Task: estimate the HSE06 result for a Sr_Zr center in baddeleyite (ZrO2) (charge -1, spin 1/2, about C1 symmetry, nucleus: Zr with 7 O at 2.03 to 2.44 Å, 2.04 Å from the atom with the most spin) (remark: this charge is never the stable one; the isotropic part is numerically unsure by about 3 MHz; the isotropic part lacks core polarization).
Answer: ⁹¹Zr hyperfine interaction tensor eigenvalue closest to zero 13.5 MHz, ⁹¹Zr principal hyperfine coupling constant of intermediate magnitude 14.9 MHz and ⁹¹Zr principal hyperfine coupling constant of largest magnitude 16.5 MHz